{"formula": "PbCdSeS", "sg": "R3m", "xc": "DFT-LDA", "volume [A^3/atom]": 23.2}
{"formula": "gallium monoselenide", "case": "nanosheet, bilayer, 0° twist, Se atop Se", "xc": "rev-vdW-DF2", "interlayer binding energy of the bilayer [J m⁻²]": 0.159}
{"formula": "tungsten(IV) sulfide", "case": "nanosheet", "xc": "PBE+D3(BJ)", "unit-cell edge length a [Å]": 3.159, "average distance from each atom to its closest neighbor [Å]": 2.411, "out-of-plane distance between the outermost atoms [Å]": 3.153}
{"formula": "anti-La2O3-type Mg3Sb2", "xc": "HSE06@PBE", "calculated band-gap energy [eV]": 0.65, "observed": "band gap = 0.82 eV (α, 298 K)"}
{"formula": "Zn2SeS", "sg": "Pmn21", "xc": "DFT (PBEsol)", "orientationally averaged effective hole mass (harmonic average) [m₀]": 0.325}
{"formula": "cubic potassium tin triiodide", "xc": "PET-OMat-S+D3(BJ) (machine-learned potential)", "volume [A^3/atom]": 46.7}
{"formula": "CoPtCu", "sg": "Imm2", "xc": "LDA (VWN)", "remark": "doubtful: the average over energy may be far from the value at the Fermi level itself, and can even change the other way", "electronic DOS in a window of about ±0.4 eV centered on the Fermi energy [states/eV per atom]": 1.034}
{"formula": "Ge4SSeTe2", "sg": "Pm", "xc": "r²SCAN+rVV10", "orientationally averaged effective hole mass (harmonic average) [m₀]": 0.212}